Within DFT (PBE), cubic CeSn3(111) [Pm-3m] (t_film = 10.9 Å) is found to have a WF of 3.77 eV.
Hg substituting for Al in RhCuAl2 [P4/mmm] (1 in 16) was studied in WC, where its near-Fermi-level density of states (DOS, window half-width ≈ 0.4 eV) equals 0.316 states/eV per atom.
trigonal Na2PtC2(11-20) [P-3m1] (t_film = 9.1 Å) was studied in r2SCAN meta-GGA, where its electron affinity equals 3.12 eV.
Within DFT (PBEsol), MnFe6 [C2/m] (remark: doubtful) is found to have a near-Fermi-level density of states (DOS, window half-width ≈ 0.2 eV) of 1.669 states/eV per atom.
RuTeSe [P213] was studied in DFT (PBEsol), where its heat of formation equals -0.41 eV per atom.
Within GFN1-xTB (tight binding), orthorhombic ordered Al0.75In0.25P0.5As0.25Sb0.25 [Pmm2] is found to have a highest Γ-point phonon frequency of the simulation cell of 432.3 1/cm and a ΔH_mix relative to In4P2AsSb (Pmm2) and Al4P2AsSb (Pmm2) of -213.9 meV atom⁻¹.
Within HSE06@PBE, tetragonal ordered Hf0.5Zr0.5O2(110) [I4_1/a] (t_film = 7.1 Å) is found to have a computed bandgap energy of 5.58 eV.
tetragonal ordered Sn0.5Si0.5O2 [I4_1md] was studied in MACE-MPA-0+D3(BJ) (machine-learned potential), where its volume per atom equals 10.1 Å3/atom.